Calculated properties

[HISS] interstitial N near the interface of SiO2 on Si3N4, 5.9 Å into the amorphous Si3N4 from interface 1, bonded to 3 Si at charge +1, bonded to 3 Si at charge -1 (remark: one site in one model; the same calculation in HSE06 missed its lab check): E(0/-1) − EV, with EV of amorphous Si3N4 = 1.96 eV